{"formula": "bare Mo(110) surface", "case": "MoO2Cl2 adsorbed, 1.12 nm² supercell", "xc": "optB88-vdW//r2SCAN+rVV10", "remark": "not checked against measurements; a structure isn't fully relaxed; the adsorbed molecule has a nearly broken bond", "energy change on adsorption of the intact molecule (negative if bound) [eV]": -4.52}
{"formula": "bare Ru(0001) surface", "case": "isopropoxodimethylaluminium adsorbed on a full inhibitor layer of bis(dimethylamino)dimethylsilane (bound by SiMe2(NMe2)2 → SiC6H17N2* + ½ H2; 1.9 per nm²), less one molecule per cell,, 1.57 nm² supercell", "xc": "optB88-vdW//r2SCAN+rVV10", "remark": "not checked against measurements", "energy change on adsorption of the intact molecule (negative if bound) [eV]": -2.04}
{"formula": "a-SiO2 slab with 4.1 surface OH per nm²", "case": "tetrakis(dimethylamido)zirconium adsorbed on a full inhibitor layer of acetic acid (bound by AcOH + OH* → C2H3O2* + H2O; 3.4 per nm²), less one molecule per cell,, 1.45 nm² supercell", "xc": "rev-vdW-DF2//r2SCAN+rVV10", "remark": "not checked against measurements; one patch of a glass that a learned potential made; the slab has a lower form", "energy change on adsorption of the intact molecule (negative if bound) [eV]": -0.80}
{"formula": "bare W(110) surface", "case": "MoCl5 adsorbed on a full inhibitor layer of hexanethiol (bound by HexSH → C6H13S* + ½ H2; 6.1 per nm²), 1.48 nm² supercell", "xc": "rev-vdW-DF2//r2SCAN+rVV10", "remark": "not checked against measurements; the adsorbed precursor is ionized, so this holds only at about one per cell", "energy change on adsorption of the intact molecule (negative if bound) [eV]": -1.10}
{"formula": "bare TiSi2(001) in the C54 phase", "case": "HfCl4 adsorbed on a full inhibitor layer of 3-hexyne (bound by hexyne → C6H9* + H*; 2.6 per nm²), 1.57 nm² supercell", "xc": "r2SCAN+rVV10", "remark": "not checked against measurements; the slab has a lower form", "energy change on adsorption of the intact molecule (negative if bound) [eV]": -0.45}
{"formula": "amorphous HfO2 with 6.7 OH per nm²", "case": "tetrakis(dimethylamido)hafnium adsorbed on a full inhibitor layer of butanethiol (bound by BuSH + OH* → C4H9S* + H2O; 3.3 per nm²), less one molecule per cell,, 1.19 nm² cell", "xc": "ωB97M-V//r2SCAN+rVV10", "remark": "not checked against measurements; one patch of a glass that a learned potential made", "energy change on adsorption of the intact molecule (negative if bound) [eV]": -1.20}
{"formula": "bare Cu(111) surface", "case": "bis(ethylcyclopentadienyl)ruthenium adsorbed on a full inhibitor layer of diethyl sulfide (bound by Et2S → C4H9S* + ½ H2; 2.7 per nm²), less one molecule per cell,, 1.48 nm² supercell", "xc": "r2SCAN+rVV10", "remark": "not checked against measurements", "energy change on adsorption of the intact molecule (negative if bound) [eV]": -1.06}
{"formula": "pristine TiN(100)", "case": "MoO2Cl2 adsorbed on a full inhibitor layer of ethanethiol (bound by EtSH → C2H5S* + ½ H2; 5.0 per nm²), less one molecule per cell,, 1.78 nm² supercell", "xc": "optB88-vdW//r2SCAN+rVV10", "remark": "not checked against measurements; its electronic state is in doubt; the inhibitors move aside, over an unknown barrier", "energy change on adsorption of the intact molecule (negative if bound) [eV]": -2.75}
{"formula": "a-TiO2 slab with 4.1 surface OH per nm²", "case": "MoCl5 adsorbed on a full inhibitor layer of 3-hexyne (bound by hexyne + H* → C6H11*; 2.7 per nm²), less one molecule per cell,, 1.46 nm² supercell", "xc": "HSE06-D3(BJ)//r2SCAN+rVV10", "remark": "not checked against measurements; one patch of a glass that a learned potential made", "energy change on adsorption of the intact molecule (negative if bound) [eV]": -1.44}
{"formula": "amorphous Al2O3 with 7.2 OH per nm²", "case": "MoOCl4 adsorbed on a full inhibitor layer of bis(dimethylamino)dimethylsilane (bound by SiMe2(NMe2)2 + H* → SiC4H12N* + C2H7N; 1.8 per nm²), 1.11 nm² cell", "xc": "rev-vdW-DF2//r2SCAN+rVV10", "remark": "not checked against measurements; one patch of a glass that a learned potential made; the slab has a lower form", "energy change on adsorption of the intact molecule (negative if bound) [eV]": -0.67}
{"formula": "a-Si2N2O with NH2, OH and NH surface densities of 1.7, 3.4 and 3.4 nm⁻²", "case": "BCl3 adsorbed, 1.18 nm² supercell", "xc": "r2SCAN+rVV10", "remark": "not checked against measurements; includes a surface proton's move; one patch of a glass that a learned potential made; the slab has a lower form", "energy change on adsorption of the intact molecule (negative if bound) [eV]": -1.59}
{"formula": "non-crystalline Si3N4 with 4.3 surface NH2 and 4.3 surface NH per square nanometer", "case": "Mo(CO)6 adsorbed on a full inhibitor layer of 1,2,4-triazole (bound by triazole + NH2* → C2H2N3* + NH3; 3.4 per nm²), less one molecule per cell,, 1.16 nm² supercell", "xc": "HSE06-D3(BJ)//r2SCAN+rVV10", "remark": "not checked against measurements; one patch of a glass that a learned potential made; the slab has a lower form", "energy change on adsorption of the intact molecule (negative if bound) [eV]": -0.78}
{"formula": "Cl-capped silicon (100)-(2×1) surface, one Cl on each atom of the dimers", "case": "Si2H6 adsorbed, 1.18 nm² supercell", "xc": "r2SCAN+rVV10", "remark": "not checked against measurements; a lower, reacted state exists", "energy change on adsorption of the intact molecule (negative if bound) [eV]": -0.23}
{"formula": "a-Ta2O5 slab with 4.7 surface OH per nm²", "case": "HfCl4 adsorbed on a full inhibitor layer of acetylacetone (enol) (bound by Hacac + OH* → C5H7O2* + H2O; 3.1 per nm²), less one molecule per cell,, 1.27 nm² supercell", "xc": "rev-vdW-DF2//r2SCAN+rVV10", "remark": "not checked against measurements; one patch of a glass that a learned potential made; the slab has a lower form", "energy change on adsorption of the intact molecule (negative if bound) [eV]": -2.24}
{"formula": "hydroxylated m-ZrO2(-111), bridging OH coverage 4.5 nm⁻²", "case": "bis(ethylcyclopentadienyl)ruthenium adsorbed on a full inhibitor layer of butanal (bound by butanal + H* → C4H9O*; 3.0 per nm²), 1.33 nm² supercell", "xc": "HSE06-D3(BJ)//r2SCAN+rVV10", "remark": "not checked against measurements", "energy change on adsorption of the intact molecule (negative if bound) [eV]": -0.75}